{"compound": "cubic RuAl", "space_group": "#221", "system": "fluorine atoms randomly occupying ruthenium lattice sites, mean over directions with stationary atoms, defect-to-lattice-site ratio 2.8:100, or 6% of the ruthenium positions", "method": "r²SCAN + Kubo-Greenwood on PBEsol geometries", "remark": "not checked against measurements; many defects may have changed form on relaxing", "residual electrical resistivity [uOhm cm]": 32.5, "residual resistivity per unit defect concentration [μΩ cm per % of sites]": 11}
{"compound": "Al5W", "space_group": "P6322", "system": "antisite disorder, long-range order parameter 0.74, where 1 is ordered and 0 random, atoms at rest, averaged over directions", "method": "LDA + Kubo-Greenwood on PBEsol geometries", "remark": "not checked against measurements", "residual electrical resistivity [uOhm cm]": 175}
{"compound": "amorphous Mo54Si36C10", "system": "melt-quenched, atoms at rest", "method": "r²SCAN + Kubo-Greenwood on PBEsol geometries", "remark": "this method missed its lab check on glasses; a learned potential made the glass", "ρ0 [uOhm cm]": 185}
{"compound": "tetragonal Hf2Si", "space_group": "#140", "system": "silicon atoms randomly occupying hafnium lattice sites, mean over directions with stationary atoms, defect-to-lattice-site ratio 6.2:100, or 9% of the hafnium positions", "method": "PBEsol + Kubo-Greenwood", "remark": "not checked against measurements", "residual electrical resistivity [uOhm cm]": 104, "residual resistivity per unit defect concentration [μΩ cm per % of sites]": 17}
{"compound": "cubic TaN", "space_group": "#225", "system": "aluminum atoms randomly occupying tantalum lattice sites, mean over directions with stationary atoms, defect-to-lattice-site ratio 2.9:100, or 6% of the tantalum positions", "method": "r²SCAN + Kubo-Greenwood on PBEsol geometries", "remark": "not checked against measurements; unreliable and perhaps mostly an artifact, as the method gives even the perfect crystal a sizable resistivity; the perfect host distorts too; part may come from the host's own distortion", "residual electrical resistivity [uOhm cm]": 44.5, "residual resistivity per unit defect concentration [μΩ cm per % of sites]": 15}
{"compound": "cubic Al3Sc", "space_group": "#221", "system": "N atoms dispersed at random in the lattice interstices, concentration of 12.0 per 100 host sites, no thermal vibrations, isotropic average", "method": "r²SCAN + Kubo-Greenwood on PBEsol geometries", "remark": "not checked against measurements", "residual electrical resistivity [uOhm cm]": 106, "residual resistivity per unit defect concentration [μΩ cm per % of sites]": 8.8}
{"compound": "TiSi", "space_group": "Pnma", "system": "antisite disorder, long-range order parameter 0.50, where 1 is ordered and 0 random, atoms at rest, averaged over directions", "method": "PBEsol + Kubo-Greenwood", "remark": "not checked against measurements; run without spin, though such a defect may be magnetic; the lattice partly rebuilt itself on relaxing; a cell changed shape, which a film might not allow", "residual electrical resistivity [uOhm cm]": 187}
{"compound": "cubic RhSi", "space_group": "#198", "system": "randomly distributed Si vacancies, mean over directions with stationary atoms, defect-to-lattice-site ratio 6.2:100, or 12% of the silicon positions", "method": "LDA + Kubo-Greenwood on PBEsol geometries", "remark": "not checked against measurements; unreliable and perhaps mostly an artifact, as the method gives even the perfect crystal a sizable resistivity; the host has few or slow carriers, so it may be off severalfold", "residual electrical resistivity [uOhm cm]": 142, "residual resistivity per unit defect concentration [μΩ cm per % of sites]": 23}
{"compound": "cubic Mo", "space_group": "#229", "system": "aluminum atoms randomly occupying molybdenum lattice sites, concentration of 12.0 per 100 host sites, no thermal vibrations, isotropic average", "method": "r²SCAN + Kubo-Greenwood on PBEsol geometries", "remark": "not checked against measurements", "residual electrical resistivity [uOhm cm]": 80.7, "residual resistivity per unit defect concentration [μΩ cm per % of sites]": 6.7}
{"compound": "tetragonal TiAl", "space_group": "#123", "system": "randomly distributed Al vacancies, mean over directions with stationary atoms, defect-to-lattice-site ratio 2.9:100, or 6% of the aluminum positions", "method": "r²SCAN + Kubo-Greenwood on PBEsol geometries", "remark": "not checked against measurements; the extrapolation to zero broadening is over 20% unsure", "residual electrical resistivity [uOhm cm]": 26.1, "residual resistivity per unit defect concentration [μΩ cm per % of sites]": 8.9}
{"compound": "Ti20Si80 in the amorphous state", "system": "generated by the melt-quench method, ionic motion neglected", "method": "LDA + Kubo-Greenwood on PBEsol geometries", "remark": "the same calculation in r2SCAN missed its lab check on glasses; such Si-rich glasses come out far too low; a learned potential made the glass", "ρ0 [uOhm cm]": 139}
{"compound": "W2N", "space_group": "I41/amd", "system": "randomly placed Si atoms on W sites, 12.0 per 100 lattice sites, or 18% of the W sites, atoms at rest, averaged over directions", "method": "r²SCAN + Kubo-Greenwood on PBEsol geometries", "remark": "not checked against measurements; many defects may have changed form on relaxing; not fully relaxed", "residual electrical resistivity [uOhm cm]": 169, "residual resistivity per unit defect concentration [μΩ cm per % of sites]": 14}
{"compound": "cubic CoSi", "space_group": "#198", "system": "disorder due to antisite defects, long-range order parameter 0.50, where 1 is ordered and 0 random, begun with parallel moments, atoms at rest, averaged over directions, two spin channels in parallel", "method": "PBEsol + Kubo-Greenwood", "remark": "not checked against measurements; spin mixing could raise it; the true value may be far higher, owing to localization; the lattice partly rebuilt itself on relaxing; a cell changed shape, which a film might not allow; not fully relaxed", "residual electrical resistivity [uOhm cm]": 262}
{"compound": "cubic Al", "space_group": "#225", "system": "H atoms dispersed at random in the lattice interstices, concentration of 12.0 per 100 host sites, no thermal vibrations, isotropic average", "method": "PBEsol + Kubo-Greenwood", "remark": "not checked against measurements", "residual electrical resistivity [uOhm cm]": 7.5, "residual resistivity per unit defect concentration [μΩ cm per % of sites]": 0.62}
{"compound": "cubic OsSi", "space_group": "#221", "system": "disorder due to antisite defects, degree of long-range order η = 0.75, 1 for perfect order, 0 for a random alloy, no lattice vibrations, isotropic average", "method": "LDA + Kubo-Greenwood on PBEsol geometries", "remark": "not checked against measurements; the true value may be far higher, owing to localization; run without spin, though such a defect may be magnetic; spin-orbit coupling, which is left out, would probably raise it; the lattice partly rebuilt itself on relaxing", "residual electrical resistivity [uOhm cm]": 287}
{"compound": "cubic NiSi2", "space_group": "#225", "system": "O atoms dispersed at random in the lattice interstices, concentration of 2.9 per 100 host sites, no thermal vibrations, isotropic average", "method": "PBEsol + Kubo-Greenwood", "remark": "not checked against measurements", "residual electrical resistivity [uOhm cm]": 60.8, "residual resistivity per unit defect concentration [μΩ cm per % of sites]": 21}
{"compound": "orthorhombic NiSi", "space_group": "#62", "system": "O atoms dispersed at random in the lattice interstices, concentration of 6.2 per 100 host sites, no thermal vibrations, isotropic average", "method": "LDA + Kubo-Greenwood on PBEsol geometries", "remark": "not checked against measurements; a cell changed shape, which a film might not allow; not fully relaxed", "residual electrical resistivity [uOhm cm]": 113, "residual resistivity per unit defect concentration [μΩ cm per % of sites]": 18}
{"compound": "cubic OsAl", "space_group": "#221", "system": "disorder due to antisite defects, degree of long-range order η = 0.75, 1 for perfect order, 0 for a random alloy, no lattice vibrations, isotropic average", "method": "LDA + Kubo-Greenwood on PBEsol geometries", "remark": "not checked against measurements; run without spin, though such a defect may be magnetic; spin-orbit coupling, which is left out, would probably raise it", "residual electrical resistivity [uOhm cm]": 142}
{"compound": "Rh65B35 in the amorphous state", "system": "generated by the melt-quench method, ionic motion neglected", "method": "PBEsol + Kubo-Greenwood", "remark": "the same calculation in r2SCAN missed its lab check on glasses; not fully relaxed; a learned potential made the glass", "ρ0 [uOhm cm]": 105}
{"compound": "orthorhombic TiSi2", "space_group": "#63", "system": "titanium atoms randomly occupying silicon lattice sites, mean over directions with stationary atoms, defect-to-lattice-site ratio 6.1:100, or 9% of the silicon positions", "method": "r²SCAN + Kubo-Greenwood on PBEsol geometries", "remark": "not checked against measurements", "residual electrical resistivity [uOhm cm]": 186, "residual resistivity per unit defect concentration [μΩ cm per % of sites]": 31}
{"compound": "TaC", "space_group": "Fm-3m", "system": "randomly placed H atoms on C sites, 2.9 per 100 lattice sites, or 6% of the C sites, atoms at rest, averaged over directions", "method": "PBEsol + Kubo-Greenwood", "remark": "not checked against measurements", "residual electrical resistivity [uOhm cm]": 32.8, "residual resistivity per unit defect concentration [μΩ cm per % of sites]": 11}
{"compound": "cubic TiC", "space_group": "#225", "system": "randomly distributed C vacancies, mean over directions with stationary atoms, defect-to-lattice-site ratio 5.8:100, or 12% of the carbon positions", "method": "r²SCAN + Kubo-Greenwood on PBEsol geometries", "remark": "not checked against measurements", "residual electrical resistivity [uOhm cm]": 208, "residual resistivity per unit defect concentration [μΩ cm per % of sites]": 36}
{"compound": "hexagonal TaSi2", "space_group": "#180", "system": "O atoms dispersed at random in the lattice interstices, concentration of 12.2 per 100 host sites, no thermal vibrations, isotropic average", "method": "r²SCAN + Kubo-Greenwood on PBEsol geometries", "remark": "not checked against measurements; the interstitials may not be on their most stable site; another site could change it twofold or more", "residual electrical resistivity [uOhm cm]": 270, "residual resistivity per unit defect concentration [μΩ cm per % of sites]": 22}
{"compound": "RhAl", "space_group": "Pm-3m", "system": "randomly placed interstitial H atoms, 6.1 per 100 lattice sites, atoms at rest, averaged over directions", "method": "r²SCAN + Kubo-Greenwood on PBEsol geometries", "remark": "not checked against measurements", "residual electrical resistivity [uOhm cm]": 26.2, "residual resistivity per unit defect concentration [μΩ cm per % of sites]": 4.3}
{"compound": "Ru20Si80 in the amorphous state", "system": "generated by the melt-quench method, ionic motion neglected", "method": "r²SCAN + Kubo-Greenwood on PBEsol geometries", "remark": "this method missed its lab check on glasses; the true value may be far higher, owing to localization; such Si-rich glasses come out far too low; not fully relaxed; a learned potential made the glass", "ρ0 [uOhm cm]": 376}
{"compound": "cubic Cr3Si", "space_group": "#223", "system": "silicon atoms randomly occupying chromium lattice sites, mean over directions with stationary atoms, defect-to-lattice-site ratio 6.2:100, or 8% of the chromium positions", "method": "LDA + Kubo-Greenwood on PBEsol geometries", "remark": "not checked against measurements", "residual electrical resistivity [uOhm cm]": 74.6, "residual resistivity per unit defect concentration [μΩ cm per % of sites]": 12}
{"compound": "Pd2Si", "space_group": "P-62m", "system": "randomly placed Si atoms on Pd sites, 5.8 per 100 lattice sites, or 9% of the Pd sites, atoms at rest, averaged over directions", "method": "LDA + Kubo-Greenwood on PBEsol geometries", "remark": "not checked against measurements; part may come from the host's own distortion; many defects may have changed form on relaxing; a cell changed shape, which a film might not allow", "residual electrical resistivity [uOhm cm]": 133, "residual resistivity per unit defect concentration [μΩ cm per % of sites]": 23}
{"compound": "Cu80O20 in the amorphous state", "system": "generated by the melt-quench method, ionic motion neglected", "method": "PBEsol + Kubo-Greenwood", "remark": "the same calculation in r2SCAN missed its lab check on glasses; a learned potential made the glass", "ρ0 [uOhm cm]": 262}
{"compound": "Re2Al", "space_group": "I4/mmm", "system": "antisite disorder, long-range order parameter -0.01, where 1 is ordered and 0 random, atoms at rest, averaged over directions", "method": "PBEsol + Kubo-Greenwood", "remark": "not checked against measurements; a cell changed shape, which a film might not allow", "residual electrical resistivity [uOhm cm]": 178}
{"compound": "hexagonal WC", "space_group": "#187", "system": "silicon atoms randomly occupying tungsten lattice sites, mean over directions with stationary atoms, defect-to-lattice-site ratio 5.9:100, or 12% of the tungsten positions", "method": "r²SCAN + Kubo-Greenwood on PBEsol geometries", "remark": "not checked against measurements; the true value may be far higher, owing to localization; some light atoms bonded to each other", "residual electrical resistivity [uOhm cm]": 405, "residual resistivity per unit defect concentration [μΩ cm per % of sites]": 69}
{"compound": "Ru2Si in the amorphous state", "system": "generated by the melt-quench method, ionic motion neglected", "method": "PBEsol + Kubo-Greenwood", "remark": "the same calculation in r2SCAN missed its lab check on glasses; a learned potential made the glass", "ρ0 [uOhm cm]": 170}
{"compound": "monoclinic AuAl", "space_group": "#11", "system": "aluminum atoms randomly occupying gold lattice sites, mean over directions with stationary atoms, defect-to-lattice-site ratio 6.0:100, or 12% of the gold positions", "method": "r²SCAN + Kubo-Greenwood on PBEsol geometries", "remark": "not checked against measurements; the perfect host distorts too; a cell changed shape, which a film might not allow", "residual electrical resistivity [uOhm cm]": 32.8, "residual resistivity per unit defect concentration [μΩ cm per % of sites]": 5.5}